Experimentally, MgF2 (P42/mnm) has a thermal conductivity of 21 W/(m K) (single crystal, in the basal plane) and a thermal conductivity of 30 W/(m K) (single crystal, along c). According to Boltzmann equation in PET-MAD, on a structure that the potential relaxed and DFT didn't, MgF2 [No. 136] (temperature: 300, grain: 20) has a share of the lattice thermal conductivity that is tunnelling between modes at 300 K by the Boltzmann equation in a learned potential of 1.72 %, a share of the heat-carrying phonons' scattering that is by four-phonon collisions at 300 K by the Boltzmann equation in a learned potential of 8.1 %, a free path beyond which half of the heat is carried at 300 K by the Boltzmann equation in a learned potential of 15.2 nm, a lattice thermal conductivity along a at 300 K by the Boltzmann equation in a learned potential of 19.15 W/(m K), a lattice thermal conductivity along b at 300 K by the Boltzmann equation in a learned potential of 19.15 W/(m K) and a lattice thermal conductivity along c at 300 K by the Boltzmann equation in a learned potential of 29.85 W/(m K).
At the Boltzmann equation in PET-OMat, on a structure that the potential relaxed and DFT didn't level, Cu3CdO4 [No. 223] (temperature: 300, grain: 50) shows a share of the lattice thermal conductivity that is tunnelling between modes at 300 K by the Boltzmann equation in a learned potential of 10.64 %, a share of the heat-carrying phonons' scattering that is by four-phonon collisions at 300 K by the Boltzmann equation in a learned potential of 6.4 %, a free path beyond which half of the heat is carried at 300 K by the Boltzmann equation in a learned potential of 19.5 nm, a lattice thermal conductivity along a at 300 K by the Boltzmann equation in a learned potential of 5.76 W/(m K), a lattice thermal conductivity along b at 300 K by the Boltzmann equation in a learned potential of 5.76 W/(m K) and a lattice thermal conductivity along c at 300 K by the Boltzmann equation in a learned potential of 5.76 W/(m K).